{"formula": "Fe2NiSi (iron nickel silicide)", "sg": "No. 123", "xc": "GGA-PBEsol", "c12 [GPa]": 253.8, "c13 [GPa]": 163.8, "c33 [GPa]": 334.0, "c44 [GPa]": 120.6, "largest on-site spin moment [Bohr magnetons]": 2.021, "νH": 0.376}
{"formula": "Hf-Cr-Mn compound Hf2CrMn", "sg": "No. 225", "xc": "r²SCAN", "c12 [GPa]": 82.00, "c44 [GPa]": 60.91, "largest on-site spin moment [Bohr magnetons]": 2.889, "νH": 0.285, "longitudinal wave velocity of the polycrystalline aggregate [km/s]": 4.378, "polycrystalline shear wave velocity [km/s]": 2.400}
{"formula": "La2FeTe (lanthanum iron telluride)", "sg": "No. 166", "case": "on the lattice of La2GaTe", "xc": "r²SCAN", "c12 [GPa]": 24.58, "c13 [GPa]": 28.42, "c33 [GPa]": 63.67, "c44 [GPa]": 16.28, "largest on-site spin moment [Bohr magnetons]": 2.484, "νH": 0.352}
{"formula": "V-Nb-Co compound V3NbCo2", "sg": "No. 123", "xc": "GGA-PBEsol", "c12 [GPa]": 233.9, "c13 [GPa]": 151.0, "c33 [GPa]": 217.0, "c44 [GPa]": 53.59, "νH": 0.440}